Calculated properties

Task: estimate the HSE06, of the electrons alone, at long wavelengths result for ordered HfGe$_{0.5}$Si$_{0.5}$O$_{4}$ (space group I$\bar{4}$).
Answer: birefringence Δn 0.031 and refractive index 1.995

Q: What does r²SCAN, of the electrons alone, at long wavelengths give for ilmenite-type ZnTiO3 (space group R-3)?
A: The birefringence Δn is 0.225 and the refractive index is 2.304.

Q: What does r²SCAN, of the electrons alone, at long wavelengths give for AlAsO$_{3}$ (space group R$\bar{3}$)?
A: The birefringence Δn is 0.114 and the refractive index is 1.819.

Task: estimate the HSE06, of the electrons alone, at long wavelengths result for TlBO$_{3}$ (space group R$\bar{3}$c).
Answer: birefringence Δn 0.128 and refractive index 2.001